Task: estimate the HSE06-D3(BJ)//r2SCAN+rVV10 result for the reaction Zr* + 4 F* + 2 PEt3(g) → Zr vacancy + ZrF4(PEt3)2(g) at a top Zr atom (originally bonded to 6 F; already out on the surface, 6.4 Å from its lattice site) on m-ZrO2(-111) fluorinated to 18.0 F per nm² (in a rebuilt form of the surface, 1.33 nm² cell) (remark: not checked against measurements; the surface has many rebuilt forms, and lower ones may exist; the surface is metastable, as it has a lower form).
Answer: overall reaction energy per atom removed 0.62 eV